| Formula | Space group | Functional | DOS near EF (about ±0.4 eV) [states/eV per atom] |
|---|---|---|---|
| Mn5Si3-type Ti₅Si₃ | - | HSE12s | 0.443 |
| Zr₁₀Ga₃Bi₃ | P6̄2m | HSE06 hybrid DFT | 0.451 |